Simulation summary

Within r²SCAN on HSE06 geometries, a nearest-neighbor Cl_O–Si_Al pair in sapphire (Al₂O₃) (charge +1, spin 1/2, about C1 symmetry, nucleus: Cl with 3 Al at 2.12 to 2.23 Å and 1 Si at 2.38 Å, part of the defect, 2.38 Å from the atom with the most spin) (remark: this charge is never the stable one; the sign means little, as η is near 1) is found to have a quadrupole coupling eQVzz/h of ³⁵Cl of 13.6 MHz. Within r²SCAN on HSE06 geometries, As on Si's site next to Cl on C's site in 4H-SiC (space group P63mc) (4H polytype, charge +1, spin 1/2, on the hexagonal site of C and the hexagonal site of Si, about Cs symmetry, nucleus: Cl with 3 Si at 2.20 to 2.45 Å, part of the defect, 2.45 Å from the atom with the most spin) is found to have a quadrupole coupling eQVzz/h of ³⁵Cl of 22.9 MHz and a net spin on the atom (in its Voronoi cell) of 0.021 electrons.